formula, symmetry, theory, energy of mixing from Ti6BSi2 and Ti6BGa2 in the P-62m structure [meV/atom]
Ti6BGaSi, P-6, r2SCAN, 0.910